triclinic Na₃CuNb₂Sb₂O₁₂ in P1̄; r2SCAN; bulk modulus B0 87 GPa
orthorhombic KNb₁₃O₃₃ in Pmmm; r2SCAN; bulk modulus B0 74 GPa
Ba6Al2Te3O18 in Immm; r2SCAN; bulk modulus B0 126 GPa
hexagonal ScHf₃N₄ in P6₃/mmc; r2SCAN; bulk modulus B0 259 GPa
orthorhombic ordered Ba₀.₇₅Sr₀.₂₅O₂ in Cmmm; r2SCAN+rVV10; bulk modulus B0 84 GPa
KCo2Al9 in P6/mmm; r2SCAN; bulk modulus B0 81 GPa
triclinic Ca₄TiN₄ in P1̄; r2SCAN; bulk modulus B0 97 GPa
monoclinic Zr₇TiNi₈BAs₇ in Pm; PBEsol; bulk modulus B0 178 GPa
tetragonal TiNbAl₅Si in P4/mmm; r2SCAN; bulk modulus B0 130 GPa
tetragonal YSn₂O₃Cl in P4/nmm; r2SCAN+rVV10; bulk modulus B0 55 GPa
wurtzite gallium arsenide in P6₃mc; r2SCAN+rVV10; bulk modulus B0 75 GPa; vs observed: GaAs (zincblende, F-43m): bulk modulus = 75.4 GPa
monoclinic MoFe₇As₁₆ in P2/m; r2SCAN; bulk modulus B0 115 GPa
tetragonal Ag₂BeSnTe₄ in I4̄2m; r2SCAN+rVV10; bulk modulus B0 48 GPa
Hf4Nb8InSi12Sb8Te4 in Cmmm; r2SCAN+rVV10; bulk modulus B0 78 GPa
orthorhombic ZrTi₂O₆ in Pnma; r2SCAN; bulk modulus B0 233 GPa
cubic ordered Hf₀.₂₅Zr₀.₇₅C in Pm3̄m; PBEsol; bulk modulus B0 240 GPa